Calculated properties

Formula & Space group & Case & Method & Remark & Strontium-87 hyperfine tensor eigenvalue closest to zero [MHz] & ⁸⁷Sr A-tensor principal component (second largest in magnitude) [MHz] & ⁸⁷Sr A-tensor principal value A3 (ordered by increasing magnitude) [MHz] \\
\hline
ordered Hf0.5Zr0.5O2 & Pc, monoclinic & F incorporated on the O sublattice adjacent to Sr incorporated on the Hf sublattice (F_O–Sr_Hf), polar orthorhombic phase, Hf and Zr in alternate (001) planes, charge 0, spin 1/2, on the O site with 2 Hf and 1 Zr at a mean 2.11 Å, about C1 symmetry, nucleus: Sr with 1 F at 2.25 Å and 7 O at 2.31 to 3.13 Å, part of the defect, 4.67 Å from the atom with the most spin & HSE06 & this charge is never the stable one; the defect's images may have set the spin's place; the isotropic part lacks core polarization & -1.65 & -1.66 & -9.26 \\